Computed values

HSE06 with r2SCAN's spin-orbit shift run on vertical MoxW1−xTe2 (x = 0.25)/MoSe2 heterostructure of monolayers finished: calculated bandgap of the bottom layer = 1.79 eV, calculated bandgap of the top layer = 1.22 eV
HSE06 with r2SCAN's spin-orbit shift run on BiOCl on MoSi2N4 finished: calculated bandgap of the bottom layer = 2.40 eV, calculated bandgap of the top layer = 3.51 eV
HSE06 with r2SCAN's spin-orbit shift run on vertical MgBr2/SnSe2 heterostructure of monolayers finished: calculated bandgap of the bottom layer = 1.45 eV, calculated bandgap of the top layer = 5.90 eV
HSE06 with r2SCAN's spin-orbit shift run on vertical YOI/WTeSe heterostructure of monolayers finished: calculated bandgap of the bottom layer = 1.49 eV, calculated bandgap of the top layer = 4.44 eV